Simulation summary

zinc-blende BP (space group F-43m), Mg on B's site, charge -1, no free-carrier scattering, 1e20 defects/cm³ by r2SCAN + T-matrix and Boltzmann transport (remark: this method missed its lab check on dopants that give free carriers) → mean phonon-defect scattering rate from the mass change alone (1.5 THz) 0.0066 ns⁻¹, mean phonon-defect scattering rate from the mass change alone (2 THz) 0.022 ns⁻¹, mean phonon-defect scattering rate from the mass change alone (3 THz) 0.12 ns⁻¹, mean phonon-defect scattering rate from the mass change alone (4 THz) 0.45 ns⁻¹, mean phonon-defect scattering rate from the mass change alone (6 THz) 4.4 ns⁻¹, mean phonon-defect scattering rate from the mass change alone (8 THz) 17 ns⁻¹